Computed values

1. Cs2PtCl2Br2 (Pmm2, No. 25), biaxial ε_∥ = -2%, (001) plane: DFT-PBEsol total energy per atom referenced to zero strain 2.294 meV per atom, mean in-plane normal stress in the tension-positive convention -0.497 GPa
2. Mg5ZnO6 (R32), -0.5% biaxial strain in the (0001) plane: rigid-ion Morse (force field) total energy per atom referenced to zero strain 0.479 meV per atom, mean in-plane normal stress in the tension-positive convention -1.379 GPa
3. Sr3PbO4 (Amm2, No. 38), (100) plane strained biaxially by +4.5%, remaining dimensions unchanged: r2SCAN+rVV10+SOC total energy per atom referenced to zero strain 37.99 meV per atom, mean in-plane normal stress in the tension-positive convention 6.775 GPa
4. RbNaS (P4/nmm, No. 129), ε_[001] = -1%, uniaxial: DFT-PBEsol total energy per atom referenced to zero strain 0.240 meV per atom, axial stress under uniaxial loading (tensile positive) -0.245 GPa
5. GaAlN2 (P4/mmm, No. 123), ε_[100] = -3%, uniaxial: DFT-r2SCAN total energy per atom referenced to zero strain 13.71 meV per atom, axial stress under uniaxial loading (tensile positive) -16.68 GPa
6. rhombohedral lanthanum aluminium oxide (R-3c, No. 167), biaxial ε_∥ = -1.5%, (0001) plane: DFT-r2SCAN total energy per atom referenced to zero strain 7.235 meV per atom, mean in-plane normal stress in the tension-positive convention -7.247 GPa
7. chalcopyrite copper aluminium disulphide, ε_[001] = +3%, uniaxial: PBEsol+D3(BJ)+U total energy per atom referenced to zero strain 2.846 meV per atom, axial stress under uniaxial loading (tensile positive) 1.830 GPa
8. InGa2N2As (Imm2), -1.5% biaxial strain in the (001) plane: MACE-MPA-0 (machine-learned potential) (remark: doubtful: it relaxed to a cell whose proportions differ from the given one's by over 8%) total energy per atom referenced to zero strain 1.806 meV per atom, mean in-plane normal stress in the tension-positive convention -1.175 GPa
9. rock-salt GaTe (Fm-3m), +6.75% shear strain between [001] and [110]: DFT-HSE06 (remark: doubtful) total energy per atom referenced to zero strain 0.721 meV per atom
10. Rb2K2BeAsP (R3m, No. 160), -3% strain along [11-20], no Poisson relaxation: DFT-PBEsol total energy per atom referenced to zero strain 3.024 meV per atom, axial stress under uniaxial loading (tensile positive) -0.962 GPa
11. barium nickel trioxide (P6_3mc, No. 186), ε_[1-100] = +1.6%, uniaxial: DFT-r2SCAN (remark: doubtful) total energy per atom referenced to zero strain 1.472 meV per atom, axial stress under uniaxial loading (tensile positive) 2.207 GPa
12. Mg2SSe (P-4m2, No. 115), ε_[001] = +2.4%, uniaxial: DFT-r2SCAN total energy per atom referenced to zero strain 1.360 meV per atom, axial stress under uniaxial loading (tensile positive) 0.796 GPa
13. Sn5SSe3Te (R3m), +0.75% uniaxial strain along [0001]: DFT-PBEsol total energy per atom referenced to zero strain 0.200 meV per atom, axial stress under uniaxial loading (tensile positive) 0.343 GPa
14. Cd2Ag3 (Immm, No. 71), ε_[001] = -3%, uniaxial: PET-OMat-S (machine-learned potential) total energy per atom referenced to zero strain 3.053 meV per atom, axial stress under uniaxial loading (tensile positive) -1.829 GPa
15. cubic perovskite BaMoO3, ε_[001] = -1%, uniaxial: PET-OMat-S (machine-learned potential) total energy per atom referenced to zero strain 0.475 meV per atom, axial stress under uniaxial loading (tensile positive) -1.273 GPa
16. Rb2LiIrBr6 (P-3m1, No. 164), biaxial ε_∥ = +1.2%, (11-20) plane: rev-vdW-DF2 total energy per atom referenced to zero strain 0.829 meV per atom, mean in-plane normal stress in the tension-positive convention 0.360 GPa